First-principles data

At the HSE level, a Si vacancy near the interface of nitrided SiO2 on Si(110) (2.7 Å into the Si from interface 1, at a site bonded to 4 Si) (remark: one site in one model) shows a net spin moment (charge state -2) of 0.00 μB and a shortest distance across the vacancy, Si-Si (charge state -2) of 2.53 Å.
At the r2SCAN on HSE06 geometries level, substitutional gallium on the silicon site paired with substitutional sulfur on the oxygen site in α-quartz silica (P3221, No. 154) (charge +2, spin 1/2, about C1 symmetry, nucleus: O with 2 Si at 1.60 to 1.64 Å, 2.99 Å from the atom with the most spin) (remark: in a test radical the isotropic part was over 25% off the all-electron value) shows an isotropic ¹⁷O hyperfine coupling a of -11.5 MHz and an axial ¹⁷O hyperfine coupling b (A∥ = a + 2b) of -2.38 MHz.
According to LAK on r2SCAN geometries, an O atom (bonded to 3 In at 2.01 to 2.16 Å) in amorphous In-Zn-O with In:Zn = 5:1 (defect-free, quenched sample 5) (remark: such values missed their lab check; a learned potential made the glass) has a quadrupole coupling C_Q of ¹⁷O of -2.76 MHz.
At the LAK on r2SCAN geometries level, a Zn atom (bonded to 4 O; 3.71 Å from the defect) at an O vacancy holding two H (charge 0; as two H on metals; the missing O was bonded to 4 Zn; nearest metals Zn at 1.6 Å, Zn at 2.1 Å, Zn at 2.1 Å, Zn at 2.7 Å and Zn at 3.5 Å) in amorphous Ga-Zn-O with Ga:Zn = 1:5 (remark: such values missed their lab check; a learned potential made the glass; includes a lasting rearrangement of the glass) shows a quadrupole coupling C_Q of ⁶⁷Zn of 10.0 MHz.
According to r2SCAN+rVV10, Nb single atom + V_S(top) + V_S(bottom), nearest pair, in free-standing 1T-TiS2 monolayer (where it lands) (remark: this method missed its lab check) has a distance from the sheet's mid-plane of 1.99 Å.
At the LAK on r2SCAN geometries level, an O atom (bonded to 3 In; 3.38 Å from the defect) at interstitial H (charge -1; as a hydroxyl; nearest metals Ga at 2.3 Å, In at 2.4 Å, In at 2.5 Å, In at 2.7 Å and In at 2.8 Å) in amorphous In-Ga-O with In:Ga = 2:1 (remark: such values missed their lab check; a learned potential made the glass; it may ionize in a larger cell; metals trap two of the electrons, and in HSE06 such forms are almost never as stable as charge +1) shows a quadrupole coupling C_Q of ¹⁷O of -3.49 MHz.
According to r2SCAN ΔSCF on r2SCAN+rVV10 geometries, a C atom (bonded to 2 H, C and S) of intact adsorbed EtSH on fluorinated wurtzite ZnO(10-10), with 11.9 F per nm² (coverage 0.75 per nm²) (remark: its lab check passed, but had no case like this; the surface is metastable, as it has a lower form; a bond of the surface opens) has a core-level C 1s binding energy (from the vacuum level of the adsorbate-free surface, calibrated to one measured line) of 292.34 eV.
At the RPBE//r2SCAN+rVV10 level, the removal of one surface atom as NH3(g) on GaN(10-10) (initially clean) + 4.1 HBr(ads) per nm² (0.99 nm² cell) (remark: not checked against measurements; an upper bound) shows a removal energy (at the easiest site found, with any ligands taken from the surface) of 4.65 eV.
At the HSE06 on r2SCAN geometries level, a Zn atom (with a share of the trapped electrons; neighbours O at 1.97, 2.09 and 2.21 Å; nearest metal Ga at 2.55 Å; 1.3 Å from the defect) at an O vacancy with one H 2.5 Å away (charge -1; as H on metal; the missing O was bonded to 1 Ga and 2 Zn; the metals nearest to the vacant site are Zn at 1.3 Å, Ga at 1.7 Å, Ga at 2.8 Å, Zn at 2.9 Å and Zn at 3.4 Å) in amorphous indium gallium zinc oxide with an atomic ratio of In:Ga:Zn = 1:3:6 (remark: such values missed their lab check; a learned potential made the glass; metals trap two of the electrons, and in HSE06 such forms are almost never as stable as charge +1) shows a quadrupole coupling C_Q of ⁶⁷Zn of -24.4 MHz and a field-gradient asymmetry η of 0.51.
According to r²SCAN, substitutional lead on the scandium site in ScAl7N8 (Cm, No. 8) (an ordered alloy) has a unpaired electrons (charge +1) of 0.0, a unpaired electrons (charge 0) of 1, a unpaired electrons (charge -1) of 0.0 and a local moment on the Pb atom (charge 0, in its PAW sphere) of 0.15 μB.
According to PBEsol on HSE06 geometries, substitutional hafnium on the zirconium site paired with substitutional titanium on the zirconium site in m-zirconium dioxide (charge -1, spin 1/2, about C1 symmetry, nucleus: Ti with 7 O at 2.03 to 2.34 Å, part of the defect and with the most spin) (remark: not checked against measurements) has a quadrupole coupling eQVzz/h of ⁴⁷Ti of 53.4 MHz.
At the PBEsol on HSE06 geometries level, substitutional calcium on the aluminum site paired with substitutional chlorine on the oxygen site in α-aluminum oxide (charge +1, spin 1/2, about C1 symmetry, nucleus: Al with 6 O at 1.85 to 1.97 Å, 1.87 Å from the atom with the most spin) shows a net spin on the atom (in its Voronoi cell) of -0.003 electrons.
At the RPBE//rev-vdW-DF2 level, the SiH3Cl* → SiH2Cl* + H* elementary reaction on Si-terminated IrSi ((011) facet, axes b < a < c) with an Cl precoverage of 8.9 per nm² (1.57 nm² cell) (remark: the saddle has no imaginary mode on a rigid slab; DFT didn't follow the whole path; the reactant is unbound in this method, so this means little) shows an activation barrier from the adsorbed reactant of 1.50 eV.
According to G0W0@ωB97X-D3(BJ)//ωB97X-D3(BJ), gaseous SiMe3(dmp) (name: (3-dimethylaminopropyl)trimethylsilane) has a binding energy of occupied level 13 (counted from the highest, with levels of like energy grouped) of 15.5 eV, a binding energy of occupied level 14 (counted from the highest, with levels of like energy grouped) of 16.1 eV, a binding energy of occupied level 15 (counted from the highest, with levels of like energy grouped) of 16.3 eV and a binding energy of occupied level 16 (counted from the highest, with levels of like energy grouped) of 18.7 eV.
According to r2SCAN+rVV10, the etch step (*N)2Si(OH)2 + H2O(g) + H2O(g) → (*N)Si(OH)3 + *NH + H2O(g) (H2O breaking the Si-N back bond, with a second H2O as the proton's relay; once the site has reacted with 1 H2O) on a-Si3N4 surface model with 4.3 NH2 sites and 4.3 NH sites per nm² (at the Si that starts bonded to O at 1.65, O at 1.66, N at 1.74 and N at 1.74 Å, whose 1.74 Å bond breaks, 1.16 nm² cell) (remark: not checked against measurements; one patch of a glass that a learned potential made; one site of one small amorphous model; the surface is metastable, as it has a lower form) has a co-adsorption energy of both molecules before reaction (negative if bound) of -1.21 eV and a reaction energy (from the separated reactants to the separated products, at the best site found) of -1.45 eV.
According to r²SCAN, an O atom (bonded to 3 Ga; 3.08 Å from the defect) at an O vacancy (charge +2; the missing O was bonded to 2 Ga and 1 Zn; nearest metals Zn at 1.8 Å, Ga at 2.1 Å, Ga at 2.6 Å, Zn at 3.0 Å and Ga at 3.3 Å) in amorphous Ga-Zn-O with Ga:Zn = 2:1 (remark: such values missed their lab check; a learned potential made the glass) has a quadrupole coupling C_Q of ¹⁷O of 6.28 MHz and a field-gradient asymmetry η of 0.51.